Q: What does PW91 give for Si-site Al (Al_Si) (site 2 of 2) in SnSi2Ge3 [P3m1] (1 in 8)?
A: The mean density of states in a window of roughly ±0.4 eV centred on EF is 0.116 states/eV per atom.

Task: estimate the GFN1-xTB (tight binding) result for ordered Sn0.125Si0.375Ge0.5 [P3m1].
Answer: mean density of states in a window of roughly ±0.4 eV centred on EF 0.102 states/eV per atom

Task: estimate the r2SCAN meta-GGA result for a neutral Au interstitial in ThAu [Cmcm] (24-atom cell).
Answer: mean density of states in a window of roughly ±0.4 eV centred on EF 0.857 states/eV per atom

Task: estimate the rev-vdW-DF2 result for ScGe2InTe5 [P3m1] (remark: doubtful: the average over energy may be far from the value at the Fermi level itself, and can even change the other way).
Answer: mean density of states in a window of roughly ±0.4 eV centred on EF 0.364 states/eV per atom

Q: What does r2SCAN+D4 give for a sheet of CuTe?
A: The mean density of states in a window of roughly ±0.4 eV centred on EF is 0.339 states/eV per atom.

Task: estimate the r2SCAN meta-GGA result for the neutral Hg vacancy (V_Hg) in Cr3Si-type Ti3Hg (32-atom cell).
Answer: mean density of states in a window of roughly ±0.4 eV centred on EF 1.121 states/eV per atom

Q: What does r2SCAN meta-GGA give for a neutral Ti interstitial in Ti [P6/mmm] (36-atom cell)?
A: The mean density of states in a window of roughly ±0.4 eV centred on EF is 1.007 states/eV per atom.

Q: What does r2SCAN meta-GGA give for the tantalum niobium carbide TaNb6C7 [R-3m]?
A: The mean density of states in a window of roughly ±0.4 eV centred on EF is 0.352 states/eV per atom.

Q: What does DFT (PBE) give for intermetallic CoNiCu [P3m1]?
A: The mean density of states in a window of roughly ±0.4 eV centred on EF is 1.099 states/eV per atom, the DOS spin polarization near EF is -65.35 % and the max. atomic spin moment ms is 1.654 μ_B.

Q: What does GFN1-xTB (tight binding) give for Si-site B (B_Si) (site 3 of 3) in Si3C [Imm2] (1 in 24)?
A: The mean density of states in a window of roughly ±0.4 eV centred on EF is 0.169 states/eV per atom.

Q: What does DFT (PBEsol) give for HfZrTi2Si4Ge4 [P2]?
A: The mean density of states in a window of roughly ±0.4 eV centred on EF is 0.346 states/eV per atom and the excess enthalpy over a mechanical mixture of P2 ZrTiSi2Ge2 and P2 HfTiSi2Ge2 is -0.964 meV per atom.

Task: estimate the DFT (PBEsol) result for a two-dimensional crystal of hafnium zirconium niobium telluride HfZrNbTe6 (remark: doubtful).
Answer: mean density of states in a window of roughly ±0.4 eV centred on EF 0.472 states/eV per atom

Q: What does DFT (PBEsol) give for a neutral Sn vacancy in Cu3Sn [P63/mmc] (24-atom cell)?
A: The mean density of states in a window of roughly ±0.4 eV centred on EF is 0.284 states/eV per atom.

Q: What does DFT (PBE) give for Ir-site Pt (Pt_Ir) in intermetallic IrSn2 [Fm-3m] (12.5% Pt) (remark: doubtful)?
A: The mean density of states in a window of roughly ±0.4 eV centred on EF is 0.425 states/eV per atom.

Q: What does DFT-LDA give for Zn3InSe3S [P4/mmm]?
A: The mean density of states in a window of roughly ±0.4 eV centred on EF is 0.120 states/eV per atom and the highest Γ-point phonon frequency of the simulation cell is 273.7 cm-1.

Q: What does LAK give for O-site Cl (Cl_O) (next to 2 Zr) in barium zirconium niobium oxide Ba2ZrNbO6 [P4/mmm] (8.33% Cl)?
A: The mean density of states in a window of roughly ±0.4 eV centred on EF is 0.256 states/eV per atom.

Task: estimate the PW91 result for Sr3Zn6Sb5As [P31m].
Answer: mean density of states in a window of roughly ±0.4 eV centred on EF 0.046 states/eV per atom and excess enthalpy over a mechanical mixture of P-3m1 SrZn2Sb2 and P-3m1 SrZn2As2 5.648 meV per atom

Q: What does DFT (PBE) give for a neutral Si vacancy (next to 4 Mo, 5 Si and 1 W) in NbWMoSi6 [I4mm] (36-atom cell)?
A: The mean density of states in a window of roughly ±0.4 eV centred on EF is 0.344 states/eV per atom.

Q: What does rev-vdW-DF2 give for the niobium molybdenum nitride Nb7MoN8 [Pmm2]?
A: The mean density of states in a window of roughly ±0.4 eV centred on EF is 0.217 states/eV per atom.

Task: estimate the LAK result for Ti2CN [I4_1/amd].
Answer: mean density of states in a window of roughly ±0.4 eV centred on EF 0.283 states/eV per atom

Q: What does DFT (PBE) give for Ta substituting for Zr in D023 ZrAl3 [I4/mmm] (12.5% Ta)?
A: The mean density of states in a window of roughly ±0.4 eV centred on EF is 0.283 states/eV per atom.

Task: estimate the vdW-DF-C09 result for a neutral S vacancy in Pt2SSe3 [Pm] (24-atom cell) (remark: doubtful: the average over energy may be far from the value at the Fermi level itself, and can even change the other way).
Answer: mean density of states in a window of roughly ±0.4 eV centred on EF 0.299 states/eV per atom

Q: What does DFT (PBEsol) give for Th-site Hf (Hf_Th) (16-fold site) in PuNi3-type ThFe3 [R-3m] (11.1% Hf)?
A: The mean density of states in a window of roughly ±0.4 eV centred on EF is 1.207 states/eV per atom, the DOS spin polarization near EF is -36.61 %, the net spin magnetic moment per cell is 48.58 μ_B and the max. atomic spin moment ms is 2.194 μ_B.

Task: estimate the DFT-LDA result for Mn substituting for Hf in rock-salt HfC [Fm-3m] (1 in 16).
Answer: mean density of states in a window of roughly ±0.4 eV centred on EF 0.172 states/eV per atom, DOS spin polarization near EF -1.00 %, net spin magnetic moment per cell 2.728 μ_B and max. atomic spin moment ms 2.437 μ_B

Task: estimate the DFT (PBE) result for the scandium tantalum aluminum silicide ScTaAl2Si2 [C2].
Answer: mean density of states in a window of roughly ±0.4 eV centred on EF 0.666 states/eV per atom

Q: What does DFT (PBE) give for Fe-site Hf (Hf_Fe) in ordered Fe3Al0.5In0.5C [Fm-3m] (8.33% Hf)?
A: The mean density of states in a window of roughly ±0.4 eV centred on EF is 0.960 states/eV per atom, the DOS spin polarization near EF is -26.91 %, the net spin magnetic moment per cell is 12.91 μ_B and the max. atomic spin moment ms is 1.704 μ_B.

Q: What does DFT (PBEsol) give for ordered Al0.5Ga0.5Sb [C222]?
A: The mean density of states in a window of roughly ±0.4 eV centred on EF is 0.375 states/eV per atom.

Task: estimate the DFT (PBEsol) result for P substituting for B in Mo5B2Si [Fmmm] (1 in 8).
Answer: mean density of states in a window of roughly ±0.4 eV centred on EF 0.640 states/eV per atom

Task: estimate the RPBE result for intermetallic LaPd2Ga3 [P6/mmm].
Answer: mean density of states in a window of roughly ±0.4 eV centred on EF 0.411 states/eV per atom

Task: estimate the DFT (PBEsol) result for Si-site As (As_Si) in CsCl-type ruthenium monosilicide (1 in 16).
Answer: mean density of states in a window of roughly ±0.4 eV centred on EF 0.189 states/eV per atom

Q: What does DFT (PBEsol) give for neutral vanadium on the Mo site in vanadium molybdenum boride VMoB4 [Pmmm] (24-atom cell)?
A: The mean density of states in a window of roughly ±0.4 eV centred on EF is 0.443 states/eV per atom.

Q: What does DFT (PBE) give for N-site O (O_N) (site 2 of 2) in La2Hf3CN4 [R-3m] (8.33% O)?
A: The mean density of states in a window of roughly ±0.4 eV centred on EF is 0.240 states/eV per atom.